Crystal	Symmetry	System	Functional	Remark	Result
VPtB (001)	Cmcm, orthorhombic	film 7.3 angstroms in thickness	DFT-r2SCAN	-	average nearest-neighbor distance 2.062 Å; film thickness (nucleus to nucleus) 5.859 Å; minimum interatomic distance 1.739 Å
Ta8W	I4/mmm, tetragonal	neutral oxygen at an interstitial site (O_i), 27-atom host supercell, W-rich regime	optPBE-vdW	doubtful: it includes the strain energy of another functional's geometry	E_f -2.9 eV
ZrGe3	Cmcm	(001) surface, 5.7 Å film	HLE16	-	calculated VBM–CBM gap 0.0 eV
Y2Cr3FeCo2C2	Fmmm	-	DFT-PBEsol	not the ground state	calculated VBM–CBM gap 0.0 eV
MgAu2ZnAl (11-20)	P3m1, trigonal	film 4.4 angstroms in thickness	DFT (LDA)	doubtful: it includes the strain energy of another functional's geometry	surface energy γ 1.2 J/m^2
TiVO4 (010)	P2_1/m, monoclinic	film 11.0 angstroms in thickness	mBEEF	-	electron affinity (EA) 5.3 eV
SrMg2Ti2O7	Imm2	neutral Ti vacancy, 24-atom cell, from the pure elements	DFT-HSE06	doubtful: it includes the strain energy of another functional's geometry	E_f 16.4 eV
WAlO4	C2/m, monoclinic	rhenium substituting for tungsten (Re_W), 1 out of 6	HISS	-	calculated widest DOS gap near the Fermi level E_F 2.733 eV; calculated occupied-unoccupied gap 2.733 eV; net μ_spin per cell 1 μB; maximum site-projected spin moment 0.571 μB
Ta2CoAl3	R-3m	-	DFT-PBEsol	-	electronic density of states near the Fermi level (within about 0.4 eV) 0.750 states/eV per atom
Fe6CoPt	Pmmm, orthorhombic	gold substituting for platinum (Au_Pt), 1 out of 4	DFT-r2SCAN	-	electronic density of states near the Fermi level (within about 0.4 eV) 0.522 states/eV per atom; spin polarization near E_F -48.21 %; net μ_spin per cell 76.79 μB; maximum site-projected spin moment 3.065 μB
Cr3Si-type Nb3Al	-	cobalt substituting for niobium (Co_Nb), 1 out of 24	r2SCAN+rVV10	-	energy of substitution 0.4 eV
SmCu2Sn2	P4/nmm	(100) surface, 4.4 Å film	DFT-r2SCAN	doubtful: it includes the strain energy of another functional's geometry	surface energy γ 0.9 J/m^2